Computed values

We ran EAM (force field) on TiTa2Mo3 in P4/mmm and found that its bulk modulus K is 205 GPa.

When Rh2O3(II)-type gallium oxide (+2% uniaxial deformation along [001], cell otherwise fixed) is calculated with DFT-PBEsol, the strain energy per atom is 4.071 meV/atom and the uniaxial stress σ (positive in tension) is 6.668 GPa.

We ran hybrid DFT (HSE06) on Pt3Al in #225 (lattice fixed to that of Cu3Al) and found that its wavenumber of the lowest-lying optical phonon at the Brillouin zone centre (negative if imaginary) is 146.7 cm^-1.

When GeHf2Te3 in #164 is calculated with hybrid DFT (HSE06), the Debye temperature from elastic wave velocities is 153.9 K.

When Zn2SnSiO6 in R3 is calculated with DFT (r2SCAN), the wavenumber of the lowest-lying optical phonon at the Brillouin zone centre (negative if imaginary) is 111.1 cm^-1, the average ε_∞ is 4.037, the directionally averaged long-wavelength refractive index is 2.009 and the optical birefringence (extraordinary minus ordinary) is -0.033.

We ran DFT (r2SCAN) on NiCuTe in #129 and found that its ρ(300 K) is 30.8 μΩ·cm.

When La2Ni4AsPN2 in #38 is calculated with hybrid DFT (HSE06), the calculated E_gap is 0.00 eV.

We ran HISS on D019 Mn3Ge (uniaxial [0001] strain of -2.25%) (remark: doubtful) and found that its V/N is 17.0 Å3/atom.

When LuNbS4 in #13 is calculated with DFT-PBEsol (remark: doubtful), the static relative permittivity is 30.7.

When CaY2Au3 in #123 is calculated with DFT-PBEsol (remark: without LO-TO splitting), the highest Γ-point phonon frequency is 187 cm^-1.

When ZnHfPtPd in #216 is calculated with SevenNet-l3i5 (machine-learned potential), the V/N is 16.5 Å3/atom.

When In3GaS2Se4 in #1 is calculated with SevenNet-0+D3(BJ) (machine-learned potential), the arithmetic mean of the Voigt and Reuss shear moduli is 12.22 GPa, the polycrystalline Young's modulus (Hill) is 32.35 GPa, the max. Γ phonon freq. (computed cell) is 349.5 cm^-1, the mixing enthalpy with respect to Imm2 Ga2SSe2 and Imm2 In2SSe2 is 3.644 meV/atom, the polycrystalline Poisson's ratio ν (Hill average) is 0.324 and the longitudinal wave velocity of the polycrystalline aggregate is 3.061 km/s.